wurtzite Al0.67Sc0.33N(0001) film sandwiched between Ti-terminated TiN(111) electrodes under short-circuit conditions, 8 cation planes thick, ordered alloy with zigzag chains of the rarer cation, rock-salt TiN strained to fit the film, abrupt single-domain model, with Al in place of all the outermost cations at its top interface, polarized toward the top interface by LDA on r²SCAN+rVV10 geometries (remark: not checked against measurements; the electrode is strained by up to 5.6%) -> change in electron barrier height at the top interface relative to the stoichiometric interface -0.12 eV
w-Al0.67Sc0.33N(0001) capacitor (Pt(111) electrodes, shorted, V = 0), 8 cation planes, ordered alloy with zigzag chains of the minority cation, fcc Pt strained to the film, abrupt single-domain model, all outermost cations at the top interface replaced by Hf, polarization pointing away from the top interface by PBEsol on r²SCAN+rVV10 geometries (remark: not checked against measurements) -> change in electron barrier height at the top interface relative to the stoichiometric interface 0.58 eV